Calculated properties

Compound	Case	Functional	Remark	Energy difference from the wurtzite phase, E − E_wurtzite [meV per formula unit]
Al₀.₇₅Sc₀.₂₅N:Si with compensating cation vacancies, layered hexagonal with the layers fixed flat, cation-site fractions 18.8% Si and 6.25% vacant	fully relaxed Al₂₄Sc₁₂Si₉N₄₈ supercell, one special quasi-random structure	PBEsol	not checked against measurements	90.8